Simulation summary

* cubic BiLiRhSc (space group F-43m): r2SCAN magnetic moment per atom 0.00 Bohr magnetons per atom
* trigonal La2Rb2S6Ti (space group P-31m): r2SCAN+rVV10 magnetic moment per atom 0.00 Bohr magnetons per atom
* rhombohedral ordered In0.5Al0.5As (space group R3m): r2SCAN magnetic moment per atom 0.00 Bohr magnetons per atom
* tetragonal FeNiO7Sr3 (space group I4mm): r2SCAN (remark: the magnetic order is undecided) magnetic moment per atom 0.33 Bohr magnetons per atom
* BaCaCo2O5 (space group P4/nbm): r2SCAN+U+rVV10 magnetic moment per atom 0.00 Bohr magnetons per atom
* triclinic F6FeNb (space group P-1): r2SCAN+U magnetic moment per atom 0.38 Bohr magnetons per atom
* orthorhombic Ag2HgSe4Sn (space group I222): r2SCAN+rVV10 magnetic moment per atom 0.00 Bohr magnetons per atom
* monoclinic Cu3NaS2 (space group P21/m): r2SCAN magnetic moment per atom 0.00 Bohr magnetons per atom
* Mn4Fe11Ga5 (space group P4/m): r2SCAN magnetic moment per atom 1.99 Bohr magnetons per atom
* Co2(AsO4)(OH) (space group Cc): r2SCAN+U magnetic moment per atom 0.00 Bohr magnetons per atom
* NaPd2H4 (space group I41/a): r2SCAN magnetic moment per atom 0.00 Bohr magnetons per atom
* tetragonal NbRh2Sb (space group I4/mmm): r2SCAN magnetic moment per atom 0.00 Bohr magnetons per atom